First-principles data

Compound, Case, Theory, Remark, "Core-level N 1s binding energy (from the vacuum level of the adsorbate-free surface, calibrated to one measured line) [eV]"
amorphous Al2O3 with 7.2 OH groups/nm², "N atom (bonded to 2 C and Zr; one of 3 alike) of intact adsorbed Zr(NEtMe)4, coverage 0.45 per nm²", HSE06 ΔSCF on r²SCAN+rVV10 geometries, "its lab check passed, but had no case like this; one small patch, and a learned potential made the glass; the surface is metastable, as it has a lower form; at best metastable, as a reacted form is lower; a bond of the surface opens", 402.96